Simulation summary

With PET-MAD-S 1.6 (machine-learned potential), we obtain for In$_4$Sn$_5$ (C2/m, no. 12) (remark: doubtful: it relaxed to a cell whose proportions differ from the given one's by over 8%; without LO-TO splitting) a top optical phonon of 112 cm⁻¹.